First-principles data

Si$_4$Ge$_2$As$_3$P$_3$, sheet by HSEsol (remark: doubtful) → EA 3.66 eV
VS2 (P-3m1) by LDA → electronic density of states near the Fermi level (within about 0.4 eV) 0.587 states/eV per atom
cubic perovskite TiSrO$_3$, vanadium substitutional on Ti, 1 in 8 by PBEsol → computed widest band gap in the vicinity of the Fermi level 1.411 eV, computed gap between the highest occupied and lowest unoccupied levels 0.000 eV; vs experiment: undoped TiSrO3 (cubic perovskite, Pm-3m): band gap 3.1 eV
Cd$_2$SSe(11$\bar{2}$0) surface (P3m1), 6.3 Å film by MS2 → computed VBM–CBM gap 2.17 eV
TiZrGeSi$_3$ (C2) by PBEsol → a-axis length 4.966 Å, length of lattice vector b 8.482 Å, cell parameter along the c axis 5.057 Å, density 5.296 g/cm^3, average nearest-neighbor distance 2.613 Å, interaxial angle β in the conventional cell 119.4 °
O3-TiNaO$_2$ (R$\bar{3}$m) by PBE → computed VBM–CBM gap 0.00 eV
zinc-blende AlN(110) surface, 4.7 Å film by LAK (remark: doubtful: it includes the strain energy of another functional's geometry) → surface formation energy 2.57 J/m2
ZnCdSSe(010) surface (Pmc2$_1$), 14.1 Å film by PBEsol → E$_{vac}$ − E$_{VBM}$ 5.65 eV